Formula  Symmetry  Functional  Result
lanthanum dysprosium copper silicide (LaDyCu2Si2)  P-3m1, trigonal  HISS  total magnetic moment per atom 0.78 μ_B/atom
YRhP  I41md  PET-OMat-S (machine-learned potential)  elastic stiffness coefficient c44 36.34 GPa; Poisson's ratio (Voigt–Reuss–Hill average) 0.383; longitudinal wave velocity of the polycrystalline aggregate 5.259 km/s; polycrystalline shear wave velocity 2.292 km/s; Debye temperature (elastic) 290.0 K